Calculations on ZnBe3Te4 (I-42m) with DD-r2SCANH with spin-orbit coupling yield a calculated band gap of 2.75 eV.

Calculations on CaLaMnSbO6 (Pc) with r2SCAN+U yield a bulk modulus of 147 GPa.

With r2SCAN meta-GGA, we obtain for Zr3SnO8 (P-43m) a magnetic moment of 0.00 μB per atom.

Experiment gives CdSe (α, P63mc) a band gap of 1.74 eV (298 K). Calculations on NaCl-type CdSe with HSE06 hybrid DFT yield a calculated least direct gap of 1.80 eV.

With r2SCAN meta-GGA, we obtain for Ho5Os2Te2 (Cmce) (remark: 4f moments left out) a magnetic moment of 0.00 μB per atom.

Calculations on the (110) Ir32In15SiB32 surface (C2/m) with r2SCAN meta-GGA yield a surface energy of 1.20 J/m².

With r2SCAN meta-GGA, we obtain for the (010) CaSn surface (Cmcm) (remark: on (010), next to Ca) an energy of NH3's fragments side by side in r2SCAN of -0.68 eV.

With r2SCAN meta-GGA, we obtain for LaCu5Ga7 (Imm2) a mean energy of a set of vacancies of 0.44 eV.

With r2SCAN, against HSE06's band edges, we obtain for Lu(Zr) in Zr3O3N2 (Cmcm) a defect's donor level, below the conduction-band bottom of 3.35 eV, a defect's acceptor level, above the valence-band top of 0.73 eV and a defect's deepest level, from the nearer band edge of 0.73 eV.

With r2SCAN+D4, we obtain for the (001) ZrTaS4 surface (P2/m) a surface energy of 0.14 J/m².

With r2SCAN meta-GGA, we obtain for the (310) A15 Nb3Ir surface a work function of 4.06 eV.

With r2SCAN meta-GGA, we obtain for the (331) HfZrIr surface (Fmmm) a work function of 3.73 eV.

Calculations on Cu2NiSiO5 (C2/m) with r2SCAN+U yield a shear modulus of 52 GPa and a Young's modulus of 137 GPa.

With r2SCAN meta-GGA, we obtain for the (11-1) SrMg9Ag3 surface (C2/m) (remark: on the second side of (11−1), nearest to Ag and Mg) a barrier to splitting gaseous H2 in r2SCAN of 0.373 eV.

Calculations on pyrochlore Y2Zr2O7 with r2SCAN+rVV10 yield a bulk modulus of 181 GPa.

Calculations on NdCrB4 (Pbam) with r2SCAN+rVV10 (remark: 4f moments left out) yield a magnetic moment of 0.00 μB per atom.

With r2SCAN meta-GGA, we obtain for CoBe3 (Immm) a bulk modulus of 173 GPa.

With r2SCAN+U, we obtain for HfV2O7 (Pa-3) a calculated least direct gap of 3.11 eV and a calculated band gap with spin-orbit coupling of 3.07 eV.

Calculations on MgPtZn (Cmcm) with r2SCAN meta-GGA yield a volume of 15.6 Å³ per atom.

With r2SCAN+rVV10, we obtain for the (11-28) Ba3(BO3)As surface (P63/mmc) a semilocal ionisation energy of 3.00 eV and a semilocal electron affinity of 1.24 eV.

With RPBE, we obtain for CuSn2Sb3 (Cc) (remark: on (11−1)) a double layer's capacitance in RPBE of 13.3 μF/cm² and a potential of zero charge in RPBE of -0.55 V.

Calculations on neutral V(S) in Ag2AlBS4 (I-4) with r2SCAN+rVV10 yield a change of the net moment by a vacancy of 0.00 μB.

Calculations on Ir2GaGe2 (P-3m1) with r2SCAN meta-GGA yield a magnetic moment of 0.00 μB per atom.

Calculations on GeSiS4 (I-4) with HSE06 hybrid DFT yield a volume of 23.6 Å³ per atom.